Computed values

crystal  space group  system  functional  remark  line energy (core and elastic parts) [eV/Å]
aluminum arsenide  F$\bar{4}$3m  perfect 0° (screw) dislocation, Burgers vector 1/2⟨110⟩, line along ⟨110⟩, core structure: shuffle set, in the middle of a six-membered ring, dipole array with cores 20 Å apart  dielectric-dependent r2SCAN hybrid on r2SCAN geometries  not checked against measurements  0.838